Computed values

With hybrid DFT (HSE06), we obtain for tetragonal AuCuAg4N2Te8 in P-4 a calculated energy gap of 0.00 eV.